compound, symmetry, theory, result
C17H15ClN2O5, "P-1, triclinic", r2SCAN+rVV10, nearest-neighbour C–H distance 1.08 angstrom; nearest-neighbour C–O distance 1.20 angstrom; nearest-neighbour O–N distance 1.22 angstrom; nearest-neighbour C–N distance 1.28 angstrom; nearest-neighbour C–C distance 1.38 angstrom; nearest-neighbour C–Cl distance 1.74 angstrom
Y5Au2, C2/c, r2SCAN meta-GGA, nearest-neighbour Y–Au distance 2.88 angstrom
Sc-Au-Zn compound ScAuZn, "P-6m2, hexagonal", r2SCAN meta-GGA, nearest-neighbour Au–Zn distance 2.56 angstrom; nearest-neighbour Sc–Au distance 3.01 angstrom
lead ytterbium copper selenide (PbYbCuSe3), "Cmcm, orthorhombic", r2SCAN meta-GGA, nearest-neighbour Cu–Se distance 2.44 angstrom; nearest-neighbour Yb–Se distance 2.85 angstrom; nearest-neighbour Pb–Se distance 3.10 angstrom
Rb3Cu8Se6, C2/m, r2SCAN meta-GGA, nearest-neighbour Cu–Se distance 2.36 angstrom; nearest-neighbour Rb–Se distance 3.43 angstrom
lanthanum iridium germanide (La2IrGe2), "C2/m, monoclinic", r2SCAN meta-GGA, nearest-neighbour Ir–Ge distance 2.52 angstrom; nearest-neighbour La–Ir distance 2.99 angstrom; nearest-neighbour La–Ge distance 3.08 angstrom
RbNaHfS3, C2/c, r2SCAN+rVV10, nearest-neighbour Hf–S distance 2.34 angstrom; nearest-neighbour Na–S distance 2.70 angstrom; nearest-neighbour Rb–S distance 3.41 angstrom
Cu-Sn compound CuSn4, "I4/mmm, tetragonal", r2SCAN meta-GGA, nearest-neighbour Cu–Sn distance 2.76 angstrom
Y2PCl2, "P-3m1, trigonal", r2SCAN+rVV10, nearest-neighbour Y–P distance 2.74 angstrom; nearest-neighbour Y–Cl distance 2.79 angstrom
Ca-Ni-Al compound Ca3Ni3Al, "Cmcm, orthorhombic", r2SCAN meta-GGA, nearest-neighbour Ni–Ni distance 2.41 angstrom; nearest-neighbour Ni–Al distance 2.43 angstrom; nearest-neighbour Ca–Ni distance 2.78 angstrom
Y-Ru-Sn compound Y3Ru2Sn3, "C2/m, monoclinic", r2SCAN meta-GGA, nearest-neighbour Ru–Sn distance 2.61 angstrom; nearest-neighbour Y–Ru distance 2.65 angstrom; nearest-neighbour Y–Sn distance 3.17 angstrom; nearest-neighbour Sn–Sn distance 3.32 angstrom
AcCdIO6, "P312, trigonal", r2SCAN meta-GGA, nearest-neighbour I–O distance 1.89 angstrom; nearest-neighbour Cd–O distance 2.28 angstrom; nearest-neighbour Ac–O distance 2.53 angstrom
C12H24MnN10O8, "P-1, triclinic", r2SCAN+rVV10, nearest-neighbour O–H distance 0.98 angstrom; nearest-neighbour C–H distance 1.08 angstrom; nearest-neighbour N–N distance 1.31 angstrom; nearest-neighbour C–N distance 1.33 angstrom; nearest-neighbour C–C distance 1.39 angstrom; nearest-neighbour Mn–O distance 2.13 angstrom
C17H11NO, "P-1, triclinic", r2SCAN+rVV10, nearest-neighbour C–H distance 1.08 angstrom; nearest-neighbour C–N distance 1.16 angstrom; nearest-neighbour C–O distance 1.35 angstrom; nearest-neighbour C–C distance 1.36 angstrom
Mg3Pd2Ga2, R-3m, r2SCAN meta-GGA, nearest-neighbour Pd–Ga distance 2.55 angstrom; nearest-neighbour Mg–Pd distance 2.77 angstrom; nearest-neighbour Mg–Mg distance 2.83 angstrom
Li2EuHfF8, I-4, r2SCAN meta-GGA, nearest-neighbour Li–F distance 1.90 angstrom; nearest-neighbour Hf–F distance 2.07 angstrom; nearest-neighbour Eu–F distance 2.43 angstrom